| Compound | Space group | Case | Functional | Remark | Result |
|---|---|---|---|---|---|
| YMo6Se8 | R-3 | r2SCAN structure | DFT (PBEsol) | - | Fermi velocity averaged over the Fermi surface 1.70 ×10⁵ m/s |
| Si₀.₅Ge₀.₅(100)(2×1) with one F per dimer atom | - | etch step H(g) → H (on its neighbour Si), with the surface's Ge-Si parted (the first reaction of H• near the Ge-Si dimer bond of (*Si)2(*SiF)GeF), initial Si site coordination: 1 F at 1.59 Å + 3 Ge at 2.38/2.39/2.46 Å, A_cell = 1.22 nm² | r2SCAN+rVV10 | not checked against measurements; its electronic state is in doubt; one random arrangement of the alloy | E(product) − E(separated reactants) -1.33 eV |
| quartz (SiO₂) | No. 154 | migration of the vanadium interstitial, path: the lowest for long-range travel along one line, charge +2 | DFT (PBEsol) | not checked against measurements | diffusion energy barrier 0.36 eV; pressure derivative of the migration barrier, dE_m/dP 2.4 Å3 |
| interstitial Cu in amorphous Si₂N₂O | - | q = +1 e, averaged over the simulation cells | HSE06 on r2SCAN geometries | not checked against measurements; a learned potential made the glass; the guest binds to a flaw of the glass in some cells | Em for migration 10 Å away from the lowest-energy site 1.78 eV |
| InGaZnO₄ | No. 10 | nitrogen-on-oxygen substitution (NO), Ga and Zn ordered in rows, charge 0, spin 1/2, on the O site with 2 Ga and 2 Zn at a mean 2.03 Å, about Cs symmetry, nucleus: In with 6 O at 2.14 to 2.22 Å, 3.22 Å from the atom with the most spin | r2SCAN on HSE06 geometries | - | quadrupolar coupling constant CQ of ¹¹⁵In 145 MHz; ∫(ρ↑ − ρ↓) dV over the atom's Voronoi cell -0.002 electrons |
| amorphous Al2O3 with 7.2 OH per nm² | - | surface O atom (bonded to H and 2 Al, and to Hf of the adsorbate; donating an H bond to O; 1.4 Å below the adsorbate-free surface's top heavy atom) beside intact adsorbed HfF4, coverage 0.90 per nm² | r2SCAN on r2SCAN+rVV10 geometries | one small patch, and a learned potential made the glass; the surface is metastable, as it has a lower form; a bond of the surface opens | ground-state Bader charge of O -1.50 e; Bader charge on O in the core-hole state, including the charge of the hole -0.91 e |
| ionizing collision of an electron with a free YFCl₂ molecule producing YFCl + Cl⁺ + 2e | - | - | PBE0-D3(BJ)//ωB97X-D3(BJ) | not checked against measurements | minimum energy thermochemically required for the reaction at 0 K 18.19 eV |
| rock salt AlN with B on 16.7% of the cation sites | - | stress-free, one quasi-random Al40B8N48 cell | DFT (LDA) | the same calculation in r2SCAN+rVV10 missed its lab check | energy above the wurtzite phase 337.8 meV per formula unit |
| *CH₃OH → *CH₃O + *H on C54-TiSi₂(111) (Si-terminated) | - | - | r2SCAN+rVV10//rev-vdW-DF2 | the same calculation in rev-vdW-DF2 missed its lab check | activation energy (Ea) relative to the adsorbed reactant state 0.54 eV; apparent activation energy relative to the gas-phase reactant -0.02 eV |
| gas-phase reaction Ru(C2H5)Cp(CO)2 + B(OH)(OSiH3)2 → Ru(OB(OSiH3)2)Cp(CO)2 + C2H6 | - | second reactant: a molecular model of boron's hydroxyl; surface modeled: silica | transition-state theory with Eckart tunneling on ωB97M-V//ωB97X-D3(BJ) | not checked against measurements | log10 of the fraction of collisions leading to reaction at 100 °C (high-pressure limit) -25.7; log10 of the fraction of collisions leading to reaction at 200 °C (high-pressure limit) -21.7; log10 of the fraction of collisions leading to reaction at 300 °C (high-pressure limit) -19.1; log10 of the fraction of collisions leading to reaction at 400 °C (high-pressure limit) -17.3 |
| Ta(NtBu)(NEt2)3 adsorbed on bare Ir(111) | - | adsorbed as the whole molecule, 0.63 per square nanometre | r2SCAN+rVV10 | - | net charge of the adsorbed species by Bader partitioning 0.29 e; work function change upon adsorption -1.98 eV |
| NiAl | No. 221 | freestanding 1.21 nm (110) film, 6 atomic layers thick, top surface covered by an ordered hydrogen overlayer at 8.6 atoms nm⁻², T = 300 K, current ∥ [11̄0] | DFT (r2SCAN) | not checked against measurements | ballistic conductance per width G/W at -0.2 eV relative to the Fermi level 10.0 G₀/nm; ballistic conductance per width G/W at -0.1 eV relative to the Fermi level 10.4 G₀/nm; ballistic conductance per width G/W at +0.1 eV relative to the Fermi level 11.5 G₀/nm; ballistic conductance per width G/W at +0.2 eV relative to the Fermi level 11.6 G₀/nm |
| Ga-substituted AlN in the rocksalt structure (Ga cation-site fraction 50%) | - | stress-free, Al₂₄Ga₂₄N₄₈ SQS supercell, one configuration | r2SCAN+rVV10 | the same calculation in HSE06 missed its lab check | calculated Eg (counting any defect levels) 2.68 eV |
| the reaction SiCH3* + H* → CH4* + Si* on Si-terminated IrSi(011) (axes b < a < c) | - | - | r2SCAN+rVV10//rev-vdW-DF2 | the same calculation in rev-vdW-DF2 missed its lab check | barrier height from the separately adsorbed reactants 2.04 eV |
| dissociative electron capture by gaseous VOF₃ to give VOF₂ + F⁻ | - | - | ωB97M-V//ωB97X-D3(BJ) | not checked against measurements | minimum energy thermochemically required for the reaction at 0 K 1.42 eV |
| amorphous mixed oxide of indium, gallium and zinc in the atomic proportions 2:1:1 | - | Ga atom (neighbours O at 1.83, 1.87 and 1.92 Å; H at 1.60 Å; nearest metal In at 2.97 Å; 1.6 Å from the defect) at an O vacancy holding one H (charge +1; as H on metal; the missing O was bonded to 1 In, 1 Ga and 1 Zn; nearest metals Ga at 1.8 Å, In at 2.3 Å, Zn at 2.6 Å, Ga at 3.3 Å and Zn at 3.5 Å) | DFT (r2SCAN) | not checked against measurements; a learned potential made the glass; without the cell's charged background, about 0.2 eV higher per unit of positive charge; with the core hole its sign may differ | initial-state Ga 1s core-level binding energy shift relative to the Ga average in the defect-free film 0.53 eV; Ga 1s BE shift (initial state only, same atom, defective minus pristine) 0.56 eV |
| the gas-phase ion-pair formation e⁻ + OsO4 → OsO3⁺ + O⁻ + e⁻ | - | - | ωB97M-V//ωB97X-D3(BJ) | not checked against measurements | minimum energy thermochemically required for the reaction at 0 K 13.96 eV |
| Si(111), with one H on each top Si atom | - | ordered monolayer of the alkyne C10H18 (Si-H* + R-C≡CH → Si-CH=CHR*, R = octyl) | BEEF-vdW on rev-vdW-DF2 geometries | this kind of calculation missed its lab check | molecular areal density of lowest energy per molecule (candidates 3.13, 3.91 and 5.21) 3.91 molecules/nm² |
| α-Al | - | ruthenium–vacancy pair moving on the aluminum sublattice, path: the lowest for long-range travel | DFT (PBEsol) | - | diffusion energy barrier 1.86 eV |
| reaction CoCp2(g) + 47/14 Al(CH3)3(g) → CoAl(s) + 33/14 Al(CH3)2Cp(g) + 25/7 CH4(g) | - | - | r2SCAN+rVV10//rev-vdW-DF2 | this method missed its lab check, putting depositions too far uphill | ΔE_rxn (electronic) -3.62 eV; Gibbs reaction energy at 200 °C, all gases at 1 bar each -3.79 eV; Gibbs reaction energy at 300 °C, all gases at 1 bar each -3.85 eV; Gibbs reaction energy at 400 °C, all gases at 1 bar each -3.90 eV |
| gas-phase reaction Zr(SH)4 → Zr(SH)3 + SH | - | - | CCSD(T)//PBE0-D3(BJ) | not checked against measurements | DH_298 (bond dissociation enthalpy) 369.4 kJ mol⁻¹ |
| ordered Hf₀.₅Zr₀.₅O₂ | No. 7 | interstitial nitrogen (Nᵢ), ordered phase of the alloy, minimum-energy defect configuration at each q | DFT (r2SCAN) | the same atoms are lower as another defect; not checked against measurements | (-/3-) transition level above the valence band 2.66 eV; pressure coefficient of the energy separation from the VBM up to the (-1/-3) level 21 meV/GPa; pressure coefficient of EC − ε(-1/-3) -8 meV/GPa |
| two-atom system of uncharged Ar and Re in free space | - | head-on impact, CM-frame energies, lowest electronic state obtained | scalar-relativistic ωB97M-V | not checked against measurements | distance of closest approach at 300 eV 0.840 Å; distance of closest approach at 1000 eV 0.602 Å; distance of closest approach at 3000 eV 0.4259 Å |
| TiN | No. 225 | one I atom captured by the Ti monovacancy, iodine with 6 N and 4 Ti in its coordination shell | DFT (r2SCAN) | not checked against measurements; the small cell strains the interstitial, raising its energy | Eb of interstitial I to the vacancy (no ZPE, Eb > 0 for attraction) 4.80 eV; binding energy Eb between the vacancy and the I interstitial (zero-point vibrations included, positive if binding is favourable) 4.81 eV |